At the r2SCAN-D4//ωB97X-D3(BJ) level, the vapor-phase conversion of Co(CO)₂(NO) into CoHBr(CO)₂(NO) via HBr oxidative addition (remark: the same calculation in ωB97M-V missed its lab check on transition metals' reaction enthalpies; spin-contaminated; the path may end in a higher isomer of the product) shows an enthalpy change from reactants to products at 298 K of -65.3 kJ/mol.

At the r2SCAN-D4//ωB97X-D3(BJ) level, the gas-phase reaction RuCp2 + Si(OH)(OSiH3)3 → RuCp(OH) + Si(OSiH3)3(cyclo[CHCHCHCHCH]) (second reactant: a molecular model of a lone silanol; surface modeled: silica) (remark: not checked against measurements) shows an enthalpy change from reactants to products at 298 K of 340.2 kJ/mol.

At the PW6B95-D3(BJ)//ωB97X-D3(BJ) level, the gas-phase protolysis ScCl3 + CH3C(O)OH → Sc(CH3C(O)O)Cl2 + HCl (remark: the same calculation in ωB97M-V missed its lab check on transition metals' reaction enthalpies) shows an enthalpy change from reactants to products at 298 K of -67.0 kJ/mol.

According to PW6B95-D3(BJ)//ωB97X-D3(BJ), the gas-phase abstraction Mo(PhEt)2 + CH3 → Mo(cyclo[C(CHCH3)CHCHCHCHCH])(PhEt) + CH4 (PhEt: ethylbenzene) (remark: the same calculation in ωB97M-V missed its lab check on transition metals' reaction enthalpies) has an enthalpy change from reactants to products at 298 K of -82.0 kJ/mol.

According to r2SCAN-D4//ωB97X-D3(BJ), the gas-phase redistribution reaction SiH₂F₂ + SiH₄ → 2 SiH₃F (remark: not checked against measurements) has an enthalpy change from reactants to products at 298 K of 29.3 kJ/mol.

At the PBE0-D3(BJ)//ωB97X-D3(BJ) level, the bimolecular gas-phase exchange SiBr₃CH₃ + Al(CH₃)₃ → SiBr₂(CH₃)₂ + Al(CH₃)₂Br (remark: not checked against measurements) shows an enthalpy change from reactants to products at 298 K of -95.9 kJ/mol.

According to ωB97M-V//ωB97X-D3(BJ), the gas-phase abstraction Co(Me-amd)2 + OH → Co(CH3NC(CH3)NCH2)(Me-amd) + H2O (Me-amd: N,N'-dimethylacetamidinate) (remark: this method missed its lab check on transition metals' reaction enthalpies; spin-contaminated) has an enthalpy change from reactants to products at 298 K of -136.4 kJ/mol, a molar Gibbs energy change on reaction at 100 °C and a pressure of 1 bar of -138.2 kJ/mol, a molar Gibbs energy change on reaction at 200 °C and a pressure of 1 bar of -138.6 kJ/mol, a molar Gibbs energy change on reaction at 300 °C and a pressure of 1 bar of -139.0 kJ/mol and a molar Gibbs energy change on reaction at 400 °C and a pressure of 1 bar of -139.3 kJ/mol.

According to r2SCAN-D4//ωB97X-D3(BJ), the bimolecular gas-phase exchange Nb(C₂H₅)F₄ + Zn(C₂H₅)₂ → Nb(C₂H₅)₂F₃ + Zn(C₂H₅)F (remark: not checked against measurements) has an enthalpy change from reactants to products at 298 K of 47.0 kJ/mol.

At the PW6B95-D3(BJ)//ωB97X-D3(BJ) level, the Ti(N(CH₃)₂)3(SiHCl₂) + HN(CH₃)₂ product channel of the gas-phase Ti(N(CH₃)₂)4 + SiH₂Cl₂ reaction (remark: not checked against measurements) shows an enthalpy change from reactants to products at 298 K of 45.3 kJ/mol.

According to PW6B95-D3(BJ)//ωB97X-D3(BJ), the reaction of TaI₅ with HBr to form TaBrI₄ and HI in the gas phase (remark: the same calculation in ωB97M-V missed its lab check on transition metals' reaction enthalpies) has an enthalpy change from reactants to products at 298 K of -10.6 kJ/mol.

At the PBE0-D3(BJ)//ωB97X-D3(BJ) level, the gas-phase abstraction Rh(MeCp)(chd) + OH → Rh(cyclo[CH2CHCHCHCHCH])(MeCp) + H2O (chd: 1,3-cyclohexadiene) (remark: the same calculation in ωB97M-V missed its lab check on transition metals' reaction enthalpies) shows an enthalpy change from reactants to products at 298 K of -142.5 kJ/mol.

According to PW6B95-D3(BJ)//ωB97X-D3(BJ), the gas-phase reaction Hf(CH3)2Cp2 + cyclo[OSiH2OSiH2OSiH2OSiH2] → Hf(OSiH2OSiH2OSiH2OSiH2(cyclo[CHCHCHCHCH]))(CH3)2Cp (second reactant: a molecular model of a siloxane ring of four Si; surface modeled: silica) (remark: not checked against measurements) has an enthalpy change from reactants to products at 298 K of 66.5 kJ/mol.

According to r2SCAN-D4//ωB97X-D3(BJ), the gas-phase addition MoO2Br2 + SiCl(CH3)3 → MoO(Si(CH3)3(O))Br2Cl (remark: not checked against measurements) has an enthalpy change from reactants to products at 298 K of -33.7 kJ/mol.

At the ωB97M-V//ωB97X-D3(BJ) level, the gas-phase addition reaction between W((CH₃)₃CN)2(N(CH₃)₂)2 and NH₃ that gives W((CH₃)₃CNH)((CH₃)₃CN)(N(CH₃)₂)2(NH₂) (remark: not checked against measurements) shows an enthalpy change from reactants to products at 298 K of -0.7 kJ/mol, a molar Gibbs energy change on reaction at 100 °C and a pressure of 1 bar of 68.3 kJ/mol, a molar Gibbs energy change on reaction at 200 °C and a pressure of 1 bar of 85.6 kJ/mol, a molar Gibbs energy change on reaction at 300 °C and a pressure of 1 bar of 102.5 kJ/mol and a molar Gibbs energy change on reaction at 400 °C and a pressure of 1 bar of 118.9 kJ/mol.

At the ωB97M-V//ωB97X-D3(BJ) level, the gas-phase ligand exchange PtH2(CH3)Cp + SiH4 → PtH3Cp + SiH3CH3 (remark: not checked against measurements) shows an enthalpy change from reactants to products at 298 K of -69.8 kJ/mol, a molar Gibbs energy change on reaction at 100 °C and a pressure of 1 bar of -80.7 kJ/mol, a molar Gibbs energy change on reaction at 200 °C and a pressure of 1 bar of -83.7 kJ/mol, a molar Gibbs energy change on reaction at 300 °C and a pressure of 1 bar of -86.8 kJ/mol and a molar Gibbs energy change on reaction at 400 °C and a pressure of 1 bar of -89.9 kJ/mol.

At the PBE0-D3(BJ)//ωB97X-D3(BJ) level, the reaction of WH₃(O)F with H₂ to form WH₄(O) and HF in the gas phase (remark: the same calculation in ωB97M-V missed its lab check on transition metals' reaction enthalpies) shows an enthalpy change from reactants to products at 298 K of 181.2 kJ/mol.